Calculated properties

a shorted capacitor of wurtzite Al0.86Sc0.14N (0001) between MoSi2(110) electrodes, 8 cation planes thick, ordered alloy with zigzag chains of the rarer cation, tetragonal MoSi2 strained to fit the film, abrupt single-domain model
functional: HSE06 band edges on the r²SCAN+rVV10 line-up
remark: this method missed its lab check; the electrode is strained by up to 7.5%; an electrode reconstructed
Schottky barrier for electrons Φ$_{Bn}$ (P away from the contact): 2.13 eV
E$_{C}$ − E$_{F}$ at the interface that the polarisation points towards: 2.39 eV
hole injection barrier at the electrode from which the polarization points away: 2.80 eV
Φ$_{p}$ (P pointing toward the interface): 2.54 eV

SiHI2 adsorbed on Co/Si-terminated CoSi(100) precovered with 3.2 Me-amd per nm², 1.56 nm² cell, Me-amd: N,N'-dimethylacetamidinate
functional: optB88-vdW//rev-vdW-DF2
remark: the same calculation in rev-vdW-DF2 missed its lab check on clean surfaces; the layer has a lower arrangement that the search missed
formation energy referenced to gas-phase HI, SiH$_{4}$ and H$_{2}$: -2.59 eV

(2×1) reconstruction of clean Si(001), band of the rock of SnH2 bonded to Ge (mixed with the torsion of SnH2 bonded to Ge; one mode per cell) at the reacting site after the step SnH4(g) → SnH3* + H* (at neighbouring atoms of two dimers in one row (bare Si and bare Ge)), computational cell 2.4 nm² in area
functional: rev-vdW-DF2
remark: the product may have lower forms
wave number (harmonic): 366 cm^-1

bare Cr$_{2}$O$_{3}$(01$\bar{1}$2) surface, reaction Cr* + MoF6(g) → [1 Mo in Cr's place, with 3 F adsorbed]* + CrF3(g) at a top Cr atom (originally bonded to 5 O), periodic surface cell, 1.32 nm² in area
functional: rev-vdW-DF2//r²SCAN+rVV10
remark: not checked against measurements
reaction energy for the conversion step: -0.50 eV

HfZrO4 [Pc], Ga on Hf's site next to Ti on Hf's site, an ordered alloy, in its lowest form at each charge
functional: HSE
remark: the pair may not be bound; the supercell may bias an open shell's anisotropy; not checked against measurements
P$_{min}$ (q = -3, E$_{F}$ at VBM), lowest principal value of the elastic dipole tensor P$_{ij}$ (P > 0 for expansion): 1.8 eV
elastic dipole P$_{mid}$ (intermediate eigenvalue, positive for outward expansion of the crystal), charge -3, E$_{F}$ = VBM: 6.9 eV
P$_{1}$ in the -3 charge state for E$_{F}$ = E$_{v}$ (elastic dipole principal values ordered P$_{1}$ ≥ P$_{2}$ ≥ P$_{3}$, positive for dilatation of the crystal): 12.4 eV

hydroxylated α-Al2O3(0001), with 15.3 bridging OH per nm², B atom (in BCl; bonded to Cl, and to 3 O of the surface) of the adsorbed product of the step O-H* + O-BCl2* → (O)2BCl* + HCl (earlier: BCl3 binds at O-H and loses Cl as HCl), coverage 0.73 per nm²
functional: r²SCAN ΔSCF on r²SCAN+rVV10 geometries
remark: not checked against measurements; the product may have lower forms
XPS chemical shift of B 1s vs. B bonded to 3 Cl in BCl$_{3}$(g): -3.33 eV
initial-state component of the B 1s binding energy shift with respect to B coordinated by 3 Cl atoms in gaseous BCl$_{3}$: -2.63 eV
B 1s final-state shift (screening part only) vs. B bonded to 3 Cl in BCl$_{3}$(g): -0.70 eV

hexagonal titanium silicon carbide [P6$_{3}$/mmc, No. 194], Sn hopping between interstitial positions
functional: r²SCAN
q$_{Bader}$(Sn) at the transition state: -0.54 e
Sn magnetic moment at the saddle point: 0 μB
relaxation volume ΔV$_{rel}$ at the transition state: 19.9 Å^3
d$_{min}$(Sn-Ti) at the TS: 2.59 angstrom
d$_{min}$(Sn-Si) at the TS: 2.64 angstrom
d$_{min}$(Sn-C) at the TS: 3.24 angstrom

wurtzite zinc oxide [P6$_{3}$mc, No. 186], Au on the Zn site, spin state with total moment 1 μB for defect charge 0 and 0 μB for defect charge -1
functional: HISS + one-dimensional multiphonon theory with HSE06 coupling
remark: from an extrapolated curve; other routes probably dominate; depends on where the coupling is taken; such values missed their lab check badly, and real capture can be far faster
hole capture cross section by direct multiphonon emission at room temperature for the defect in charge state -1: 6.4e-18 cm²

reaction Mo(PF3)* → Mo* + PF3* on Mo/Si-terminated tetragonal MoSi2(110)
functional: rev-vdW-DF2
remark: this method puts whole depositions too far uphill; a ligand is bound by another atom than usual
Δ$_{r}$E for separately adsorbed species: 0.06 eV

a-InZnO (In:Zn = 1:1), O atom (bonded to 2 In and 2 Zn; 3.00 Å from the defect) at an O vacancy with one H 2.3 Å away (charge -1; as H on metal; the missing O was bonded to 1 In and 3 Zn; the metals nearest to the vacant site are In at 1.9 Å, Zn at 2.0 Å, Zn at 2.2 Å, Zn at 2.2 Å and In at 3.0 Å)
functional: r²SCAN
remark: such values missed their lab check; a learned potential made the glass; it may ionize in a larger cell; metals trap two of the electrons, and in HSE06 such forms are almost never as stable as charge +1; the sign means little, as η is near 1
¹⁷O QCC (C_Q): 1.67 MHz
η$_{Q}$: 0.95

aqueous-phase [Mg(C$_{6}$H$_{5}$O$_{2}$)(H$_{2}$O)$_{4}$]+, octahedral, singlet, ligand bound by 1 phenolic O and 1 phenolic OH, protonated at coordinated phenolic O; ligand, in any protonation state: catecholate
functional: ωB97M-V/SMD//B3LYP-D4 with no outer waters
IAO-derived charge on the magnesium atom: 1.66 e
IAO charge on the benzene-1,2-diolate ligand: -0.87 e
⟨q$_{IAO}$⟩ of the H₂O ligands: 0.05 e
intrinsic atomic orbital (IAO) charge of the most positive hydrogen: 0.436 e

monoclinic zirconium dioxide [P2$_{1}$/c, No. 14], F-Nb pair (F$_{O}$–Nb$_{Zr}$), charge +1, spin 1/2, on the O site with 3 Zr at a mean 2.09 Å, about C1 symmetry, nucleus: Zr with 7 O at 2.05 to 2.26 Å, 3.4 Å from the atom with the most spin
functional: HSE
remark: not checked against measurements
⁹¹Zr quadrupole coupling constant C$_{Q}$: -26.3 MHz
quadrupolar asymmetry parameter η$_{Q}$: 0.21

interstitial W atom in a-SiC:H with 42% H, averaged over the lowest-energy site in each cell
functional: r²SCAN
remark: not checked against measurements; the glass is a bond-switching model; an electronic state is unsure
transition level ε(0/1+) measured from the VBM: 0.57 eV

reaction of H$_{3}$PO$_{4}$ with AlF$_{2}$(H$_{2}$O)–NHAl(OH)$_{2}$(H$_{2}$O) (model compound for AlN) that cleaves the Al–N linkage in aqueous solution, 3 additional explicit water molecules, 1 M etchant, pathway in which the metal first binds the incoming group
functional: PBE0-D3(BJ)/SMD//B3LYP-D4
remark: this method missed its lab check; rough, as its top isn't a saddle; the metal has fewer neighbors than in many solids, so may react far more easily than its film; the metal may hold too few waters; ωB97M-V's barriers on metals are below measured ones; forms with a further bridge, which can be much lower, were left out
overall free-energy barrier ΔG‡ (25 °C, largest climb from the reactants or any earlier minimum): 53.7 kJ/mol
decadic logarithm of the Eyring–Polanyi rate per bond in s⁻¹ at 25 °C with etchant at 1 mol dm⁻³: 3.4

wurtzite GaN co-doped with Zn (4.17% of cation sites) and Sn (4.17% of cation sites), 0 GPa, Ga$_{44}$Zn$_{2}$Sn$_{2}$N$_{48}$ quasirandom supercell, single configuration
functional: HSE06 on r²SCAN+rVV10 geometries
remark: this method missed its lab check
computed band gap E$_{g}$ (counting any defect levels): 2.85 eV

β-Si3N4(0001) with 6.0 NH2 and 6.0 NH per nm², after 6.0 exchanges per nm² of NH2 for Cl, one impact of a neutral 50 eV Ar atom, incident along the normal, aimed at a point 0.1 Å from the highest Si atom, on a line that passes 1.00 Å from Cl 1.7 Å above the top and 0.10 Å from Si 0.1 Å below the top, slab at 0 K
functional: r²SCAN molecular dynamics
remark: not checked against measurements; one trajectory, not a mean
energy along the normal that the Cl ejected from the front lacks to escape: 0.12 eV
lateral kinetic energy of the Cl ejected from the front (as it comes clear): 0.87 eV

cubic ZnS (F-43m) with Al on 6.25% of the Zn sites (1.6×10²¹ cm⁻³), periodic array of neutral dopants, at the undoped r2SCAN lattice, no spin-orbit coupling
functional: HSE06 on r²SCAN geometries
remark: this method missed its lab check; the sampled k-points may miss some valleys
m*$_{opt}$ (electrons): 0.472 m₀
unscreened plasma energy ħω_p: 2.16 eV

formation of [PtI(H$_{2}$O)$_{3}$]⁺ from [Pt(H$_{2}$O)$_{4}$]²⁺ and I⁻ in water with loss of H$_{2}$O
functional: r²SCAN-D4/SMD//B3LYP-D4 with no outer waters
remark: the same calculation in ωB97M-V/SMD missed its lab check; the method's mean absolute error on like measurements is 10.1 log units
decadic logarithm of the complexation constant at 25 °C: 16.2

a-InGaZnO (In:Ga:Zn = 1:2:1), O atom (bonded to 3 In; 3.08 Å from the defect) at an O vacancy (charge 0; the missing O was bonded to 2 In, 1 Ga and 1 Zn; nearest metals Zn at 1.7 Å, In at 2.1 Å, In at 2.1 Å, Ga at 2.5 Å and In at 3.3 Å)
functional: HSE06 on r²SCAN geometries
remark: such values missed their lab check; a learned potential made the glass
¹⁷O QCC (C_Q): 5.45 MHz

cubic zinc selenide, selenium monovacancy (V_Se), q = +2, without phonon-carrier scattering
functional: PBEsol (partly with r²SCAN force constants) + T-matrix and Boltzmann transport
remark: the same calculation in r2SCAN missed its lab check on dopants that give free carriers; the defect's scattering is probably a little low; a lower structure may have been missed; this charge state may not be the stable one
phononic thermal conductivity at room temperature with 1 × 10¹⁷ defects per cubic centimeter: 18.1 W/m·K
lattice component of the thermal conductivity at room temperature with 1 × 10¹⁸ defects per cm³: 17.9 W/m·K
phonon thermal conductivity at room temperature and a defect density of 1 × 10¹⁹ cm⁻³: 15.9 W/m·K
lattice thermal conductivity at room temperature for a defect concentration of 1 × 10²⁰ cm⁻³: 9.29 W/m·K
lattice part of the thermal conductivity at room temperature with 1 × 10²¹ defects per cm³: 3.64 W/m·K

ion-pair process e⁻ + Cr(CO)$_{4}$(OH$_{2}$) → [Cr(CO)$_{3}$(OH$_{2}$)]⁻ + [CO]⁺ + e⁻ (gas phase)
functional: PBE0-D3(BJ)//ωB97X-D3(BJ)
remark: not checked against measurements; a ground state's spin is unsure
minimum energy thermochemically required for the reaction at 0 K: 14.77 eV

I* on Si-terminated TaSi$_{2}$(10$\bar{1}$2) with Cl preadsorbed at a coverage of 9.2 nm⁻², slab area 1.53 × 10⁻¹⁴ cm² per cell
functional: r²SCAN+rVV10//rev-vdW-DF2
remark: the same calculation in rev-vdW-DF2 missed its lab check on clean surfaces; the surface itself rearranges; the layer has a lower arrangement that the search missed; may include a further rebuilding of the surface; the layer is metastable
surface binding energy of the adsorbate, E$_{b}$ (negative if bound): -1.18 eV
change in adsorbate binding energy from the clean surface (positive = weakened, negative = strengthened): 1.63 eV

a-InGaZnO (In:Ga:Zn = 1:1:4), Zn atom (bonded to 4 O; 3.05 Å from the defect) at an O vacancy (charge +2; the missing O was bonded to 1 Ga and 2 Zn; nearest metals Zn at 2.1 Å, Zn at 2.3 Å, Ga at 2.9 Å, Zn at 3.1 Å and Zn at 3.2 Å)
functional: HSE06 on r²SCAN geometries
remark: such values missed their lab check; a learned potential made the glass
QCC C_Q for Zn-67: 32.9 MHz

wurtzite gallium nitride [P6$_{3}$mc, No. 186], B-Be pair (B$_{Ga}$–Be$_{i}$), charge +2, Cs symmetry, local vibrational mode: the 2nd highest of 13, mainly a stretch of N-Be
functional: r²SCAN
fraction of the mode's kinetic energy on one N atom 1.64 Å from the defect Be atom: 0.44
fraction of the mode's kinetic energy localized on the defect's Be atom: 0.41
fraction of the mode's kinetic energy localized on the defect's B atom: 0.04
vibration angle of the defect's Be atom with respect to the c-axis: 62 deg

reaction of HF with MoO$_{2}$(OH)–OMoO$_{2}$OH (model compound for MoO$_{3}$) that cleaves the Mo–O linkage in aqueous solution, 3 additional explicit water molecules, 1 M etchant, pathway in which the metal first binds the incoming group
functional: r²SCAN-D4/SMD//B3LYP-D4
remark: this method missed its lab check; includes the metal's uptake of water; the metal may hold too few waters; forms with a further bridge, which can be much lower, were left out
Gibbs free energy of the reactant complex relative to the separated reactants at 25 °C: 6.4 kJ/mol
ΔG$_{TS1}$ referenced to the separate reactants (Mo–F bond making and H transfer, T = 25 °C): 19.5 kJ/mol
G(TS2) − G(separated reactants) for Mo–O bond breaking with H transfer at 25 °C: -1.7 kJ/mol
Gibbs free energy change from the separated reactants to the product complex at 25 °C: -0.6 kJ/mol

Mg-for-Ni substitution at the (011) twin boundary of MnP-structure NiSi, GB solute coverage = 3.01 atoms nm⁻²
functional: r²SCAN + Landauer transport
remark: this method missed its lab check on pure metals' clean boundaries; the solute changed the boundary's structure; may not be converged
ΔRA relative to the clean boundary: 0.21 fΩ m²
Sharvin-corrected specific resistance: 2.05 fΩ m²
average probability of electron reflection: 53.5 %
Landauer conductance per unit area: 0.2615 ×10¹⁵ S/m²

Zn$_{2}$SiO$_{4}$ glass, reaction Si-O + HCl → Si-Cl + H-O of one molecule with one Si-O bond, at one 1.66 Å bond picked for a low transition state and for a low product, with the attacked Si bonded to 4 O, and the leaving O to 1 Si and 2 Zn at angles of 125° and 130° to the bond
functional: r²SCAN+rVV10
remark: this method missed its lab check on reaction energies; a learned potential made the glass; other bonds change too; the search is unsure in glasses with a metal; the molecule splits at another bond first
Δ$_{r}$G at 25 °C and gas partial pressures of 1 bar each: 0.12 eV
Δ$_{r}$G at 400 °C and gas partial pressures of 1 bar each: 0.70 eV
Δ$_{r}$G at 900 °C and gas partial pressures of 1 bar each: 1.45 eV

A-lanthana, N-Si pair (N$_{O}$–Si$_{La}$), 0 charge state, O site with coordination number 4, point group C1, pseudo-Cs
functional: RPBE at r²SCAN's lattice
average distance between the defect Si atom and 3 neighboring O atoms: 1.700 angstrom
nitrogen–silicon bond distance in the defect center: 1.719 angstrom

a-InGaZnO (In:Ga:Zn = 3:2:1), In atom (bonded to 6 O; 3.95 Å from the defect) at an O vacancy holding one H (charge +1; as H on metal; the missing O was bonded to 1 In, 1 Ga and 1 Zn; nearest metals Ga at 1.8 Å, In at 2.1 Å, Zn at 2.3 Å, Ga at 3.1 Å and In at 3.7 Å)
functional: LAK on r²SCAN geometries
remark: such values missed their lab check, which had only other elements; a learned potential made the glass
¹¹⁵In quadrupolar coupling constant C_Q: -206 MHz

a-InGaZnO (In:Ga:Zn = 4:1:1), O atom (bonded to 4 In; 2.99 Å from the defect) at interstitial H (charge -1; as H on metal; nearest metals In at 1.8 Å, In at 2.1 Å, Zn at 3.0 Å, In at 3.1 Å and In at 3.4 Å)
functional: r²SCAN
remark: not checked against measurements; a learned potential made the glass; usually not the lowest form at this charge; without the cell's charged background, about 0.2 eV higher per unit of positive charge; with the core hole its sign may differ
initial-state O 1s core-level binding energy shift relative to the O average in the defect-free film: -0.04 eV
initial-state O 1s core-level shift (CLS) from the same atom's binding energy in the pristine structure: -0.09 eV

amorphous Si$_{2}$N$_{2}$O with NH$_{2}$, OH and NH at 1.7, 3.4 and 3.4 per nm² respectively, recoil ejection of Si(OH) from the surface, outward normal kick, whole Si(OH) moiety, anchored by 1 Si-O and 2 Si-N bonds, Si 2.26 Å below the highest atom, 1.18 nm² cell, 0 K
functional: PBEsol on r²SCAN geometries
remark: not checked against measurements; a learned potential made the glass
rigid separation energy of neutral Si(OH) from the surface (no atoms relaxed): 13.88 eV

tetragonal niobium trialuminide [I4/mmm, No. 139], Ge diffusion via vacancies, occupying the Al lattice site, associated with a missing Al atom
functional: PBEsol on r²SCAN geometries
remark: the same calculation in r2SCAN missed its lab check
extrinsic diffusion activation energy (fixed vacancy concentration): 0.68 eV